Calculated properties

1. Li2La2Ge3 (No. 63), (021)-oriented surface: DFT-PBE surface energy 0.97 J/m²
2. BaNi4In (No. 216), (100)-oriented surface, same orientation, cut at a different position: DFT (r2SCAN) surface energy 0.92 J/m²
3. Ba3SiO (No. 62), (001)-oriented surface: r2SCAN+rVV10 surface energy 0.63 J/m²
4. Sr3Zr2O7 (No. 139), (110)-oriented surface: DFT (r2SCAN) surface energy 1.03 J/m²
5. RbCu4S4 (P-3m1), (01-12) surface: DFT-PBE surface energy 0.32 J/m²
6. LaAlF6 (No. 12), (20-1)-oriented surface: r2SCAN+rVV10 surface energy 0.18 J/m²
7. Ni5S8 (No. 166), (0001)-oriented surface, treated as non-magnetic: DFT-PBE surface energy 0.28 J/m²
8. Heusler LiIrGa2, (110)-oriented surface: DFT-PBE surface energy 0.93 J/m²
9. cubic perovskite YPd3B, (100)-oriented surface: r2SCAN+rVV10 surface energy 1.53 J/m²
10. Li2Ba2Ge3 (Cmcm), (010) surface: DFT-PBE surface energy 0.49 J/m²
11. YP2 (No. 14), (11-1)-oriented surface: r2SCAN+rVV10 surface energy 1.25 J/m²
12. Zr2Rh (No. 140), (211)-oriented surface: DFT-PBE surface energy 1.60 J/m²
13. Li2PdH2 (No. 139), (001)-oriented surface: DFT (r2SCAN) surface energy 0.32 J/m²
14. monoclinic WP2, (20-1)-oriented surface: DFT (r2SCAN) surface energy 1.14 J/m²
15. Th3Sn (No. 223), (111)-oriented surface: DFT-PBE surface energy 0.88 J/m²
16. AlOF (No. 59), (001)-oriented surface: r2SCAN+D4 surface energy 0.16 J/m²
17. cubic CaAuBi, (100)-oriented surface: DFT (r2SCAN) surface energy 0.66 J/m²
18. GeAs (I4mm), (100) surface: r2SCAN+rVV10 surface energy 0.63 J/m²
19. Cs2Zr11NbTe8 (No. 65), (001)-oriented surface, same orientation, cut at a different position: DFT (r2SCAN) surface energy 0.28 J/m²
20. Ca5Si3 (No. 140), (103)-oriented surface: DFT (r2SCAN) surface energy 0.92 J/m²
21. La2Cu3As3 (P6322), (11-22) surface: DFT (r2SCAN) surface energy 0.72 J/m²
22. MoPt (Pmma), (011) surface: r2SCAN+rVV10 surface energy 3.01 J/m²
23. AcRu2 (No. 194), (0001)-oriented surface: DFT-PBE surface energy 0.97 J/m²
24. ZrAsTe (No. 71), (011)-oriented surface: r2SCAN+rVV10 surface energy 0.53 J/m²
25. CdGe2I6 (No. 162), (0001)-oriented surface: r2SCAN+D4 surface energy 0.08 J/m²
26. SrHfS2 (No. 194), (0001)-oriented surface: DFT (r2SCAN) surface energy 1.00 J/m²
27. TaMoS4 (No. 51), (100)-oriented surface: DFT (r2SCAN) surface energy 0.04 J/m²
28. CdSc2S4 (Fd-3m), (100) surface: r2SCAN+rVV10 surface energy 0.83 J/m²
29. BaOs2Si2 (I4/mmm), (001) surface, another cut: DFT (r2SCAN) surface energy 1.05 J/m²
30. ScNi (Pm-3m), (211) surface, no spin: DFT (r2SCAN) surface energy 1.66 J/m²
31. RhBe (Pm-3m), (210) surface: DFT (r2SCAN) surface energy 2.54 J/m²
32. NiPtGe (No. 129), (111)-oriented surface, treated as non-magnetic: DFT (r2SCAN) surface energy 1.20 J/m²